Simulation summary

Task: estimate the r2SCAN+rVV10//rev-vdW-DF2 result for the reaction Ru(cymene)* → Ru(cyclo[C(CH(CH3)2)CHCHC(CH2)CHCH])* + H* on Ru(0001) (cymene: p-cymene) (remark: this method puts whole depositions too far uphill).
Answer: reaction energy for separately adsorbed reactants and products -0.64 eV

Task: estimate the optB88-vdW//r2SCAN+rVV10 result for the reaction OH* + APTES → C9H22NO3Si* + H2O (APTES = (3-aminopropyl)triethoxysilane) on amorphous Al2O3 with 7.2 OH/nm² (1.11 nm² supercell) (remark: not checked against measurements; one patch of a glass that a learned potential made; the slab has a lower form).
Answer: reaction energy from the separated reactants to the adsorbed products -1.69 eV, ΔE, separated reactants → separated products -0.75 eV and gaseous product desorption energy 0.95 eV

Task: estimate the rev-vdW-DF2 result for dissociation of adsorbed cyclo[CH(CH2CH3)CH2CH2CH2CH2CH2] into cyclo[C(CH2CH3)CH2CH2CH2CH2CH2]* and H* on Mo(111) (remark: not checked against measurements).
Answer: reaction energy for separately adsorbed reactants and products 0.00 eV

Q: What does r2SCAN+rVV10 give for the reaction Hf(NMe2)4 → Hf(NMe2)3* + NMe2* (dissociative adsorption) on amorphous HfO2 with no terminating surface groups (1.19 nm² supercell) (remark: not checked against measurements; one patch of a glass that a learned potential made)?
A: The reaction energy relative to the separated reactants is -3.15 eV and the reaction energy (from the separated reactants to the product, at the best site found) is -4.52 eV.

Q: What does r2SCAN+rVV10 give for the reaction Ru(tmm)(CO)3 → Ru(tmm)(CO)2* + CO (Ru(tmm)(CO)3 = tricarbonyl(trimethylenemethane)ruthenium) at a full inhibitor layer of 3-hexyne (bound by hexyne + H* → C6H11*; 2.7 per nm²), less one molecule per cell, on amorphous TiO2 with 4.1 OH/nm² (1.46 nm² supercell) (remark: not checked against measurements; one patch of a glass that a learned potential made)?
A: The reaction energy from the separated reactants to the adsorbed products is 0.61 eV.

Q: What does r2SCAN+rVV10//rev-vdW-DF2 give for P2* → 2 P* on the Al-terminated (110) surface of Al3Ti (remark: not checked against measurements)?
A: The reaction energy for separately adsorbed reactants and products is 0.23 eV.

Task: estimate the RPBE//rev-vdW-DF2 result for the reaction Si2H6* → 2 SiH3* on Rh(111) precovered with 9.9 Si per nm² (1.01 nm² cell) (remark: not checked against measurements).
Answer: reaction energy for separately adsorbed reactants and products -1.18 eV

Q: What does rev-vdW-DF2 give for the reaction SiN* → N* + Si* on Al/Ir-terminated IrAl(110) (remark: not checked against measurements)?
A: The reaction energy for separately adsorbed reactants and products is 0.22 eV.

Q: What does r2SCAN+rVV10//rev-vdW-DF2 give for the fragmentation of surface-bound MoO(HCl)NCl3 into surface-bound MoONCl3 and HCl on the (001) face of beta-Mo2N terminated by molybdenum and nitrogen (remark: this method puts whole depositions too far uphill)?
A: The reaction energy for separately adsorbed reactants and products is -0.07 eV.

Q: What does RPBE//rev-vdW-DF2 give for bond cleavage in Ta(NH2)F5* yielding Ta(NH2)F4* + F* on ε-TaN(10-11) terminated by N atoms (remark: this method puts whole depositions too far uphill; a bond is so stretched that an adsorbate may be little more than its pieces)?
A: The reaction energy for separately adsorbed reactants and products is -2.04 eV.

Q: What does rev-vdW-DF2 give for the reaction chd* → cyclo[CH2CHCHCHCHCH]* + H* on Si-terminated hexagonal MoSi2(10-11) (chd: 1,3-cyclohexadiene) (remark: not checked against measurements)?
A: The reaction energy for separately adsorbed reactants and products is 0.24 eV.

Task: estimate the RPBE//rev-vdW-DF2 result for the splitting of CHNH* into CH* and NH* on the Mo5Si3(110) surface with silicon as the outermost layer (remark: not checked against measurements).
Answer: reaction energy for separately adsorbed reactants and products -0.79 eV

Task: estimate the RPBE//rev-vdW-DF2 result for the reaction Si(CH3)3(N(C(CH3)(NCH3))(CH3))* → Si(CH3)2(N(C(CH3)(NCH3))(CH3))* + CH3* on Ir(111) (remark: not checked against measurements).
Answer: reaction energy for separately adsorbed reactants and products -1.27 eV

Task: estimate the rev-vdW-DF2 result for CHNH2* → NH2* + CH* on Ni(111) (remark: not checked against measurements).
Answer: reaction energy for separately adsorbed reactants and products -0.47 eV

Q: What does rev-vdW-DF2//r2SCAN+rVV10 give for the reaction CH3* + H* → CH4(g) (recombinative desorption) at two neighbouring top atoms (N-CH3 and N-H) on GaN(000-1) with co-adsorbed H on surrounding sites (θ(H) = 3/4, in-plane cell area 1.05 nm²) (remark: not checked against measurements)?
A: The ΔE to the non-interacting products (reaction energy) is 3.81 eV.

Q: What does rev-vdW-DF2//r2SCAN+rVV10 give for the reaction Hf(MeCp)2Me(OMe) → Hf(MeCp)2(OMe)* + Me* (Hf(MeCp)2Me(OMe) = methoxo(methyl)bis(methylcyclopentadienyl)hafnium) at a full inhibitor layer of butanethiol (bound by BuSH → C4H9S* + ½ H2; 6.1 per nm²) on clean Cu(111) (1.48 nm² supercell) (remark: not checked against measurements; a product has no bond to the surface, and might desorb; a surface atom is drawn up, over an unknown barrier)?
A: The reaction energy from the separated reactants to the adsorbed products is 2.07 eV.